- Na3BiO3 [I-43m]: r2SCAN meta-GGA conduction-band effective mass 8.60 m_0
- TiBaF₆ [Fm-3m, #225]: r2SCAN meta-GGA conduction-band effective mass 9.30 m_0